DFT-r2SCAN run on monoclinic Bi3 O6 Sb1 (Pc, No. 7) (remark: doubtful: it includes the strain energy of another functional's geometry) finished: mixing energy relative to Bi2O3 and Sb2O3 in the P21/c structure = 4.326 meV/atom